First-principles data

Q: What does DFT (PBE) give for NiIn2 (I4/mcm)?
A: The softest optical mode frequency at q = 0 (negative if unstable) is 81.18 cm^-1.

Task: estimate the revPBE result for a (001) film of VO2 (about 7 Å thick).
Answer: total magnetic moment per atom 0.20 μB per atom

Q: What does PET-OMat-S (machine-learned potential) give for TiNbCN (I-4m2)?
A: The average volume per atom is 10.7 Å3/atom.

Q: What does DFT (PBEsol) give for CoAgAl2 (P4mm)?
A: The density of electronic states g(E) within roughly 0.2 eV on either side of the Fermi level is 0.447 states/eV per atom, the mean magnitude of the group velocity on the Fermi surface is 4.461 10⁵ m/s, the spin polarisation near the Fermi level is -13.69 % and the largest on-site spin moment is 0.769 Bohr magnetons.

Task: estimate the DFT (r2SCAN) result for a (1 0 0) slab of tetragonal perovskite SrHfO3 (thickness t = 5.7 Å) (remark: doubtful: it includes the strain energy of another functional's geometry).
Answer: γ_surf 1.30 J/m²

Q: What does r2SCAN+D3(BJ)-ATM give for neutral H_i in SnGe4 (C2/m) (30-atom simulation cell) (remark: doubtful)?
A: The density of electronic states g(E) within roughly 0.4 eV on either side of the Fermi level is 0.128 states/eV per atom.

Task: estimate the DFT (r2SCAN) result for a (1 0 0) slab of In2BSb3 (Imm2) (thickness t = 8.4 Å).
Answer: calculated VBM–CBM gap 0.36 eV

Q: What does DFT (PBEsol) give for the (010) surface of PdNiSi2 (P21/m) (6.8 Å film) (remark: doubtful)?
A: The density of electronic states g(E) within roughly 0.2 eV on either side of the Fermi level is 0.437 states/eV per atom.